First-principles data

Compound	Space group	System	Theory	Remark	net magnetic moment μ [μB per atom]
EuRhSi3	I4mm	-	HSE06	-	1.37
Co3PtNi2	P3m1	(11-20) surface, 5.1 Å film	HSE06	-	1.41
Nb2MnSi2	No. 127	(100) slab, film thickness 12.6 Å	PBEsol	not the ground state	0.39
La2FePdO6	R-3	(11-20) surface, 11.3 Å film	HSE06	not the ground state	0.40
Fe2Si (diiron silicide)	No. 189	(10-10) slab, film thickness 16.7 Å	PBEsol	-	1.29
ScVO3	No. 148	(11-20) slab, film thickness 7.7 Å	r²SCAN	-	0.40
VNiGe	No. 62	(010) slab, film thickness 7.2 Å	HSE06	-	0.84
RbNdO2	No. 166	(11-20) slab, film thickness 3.6 Å	MS-B86bl	-	0.75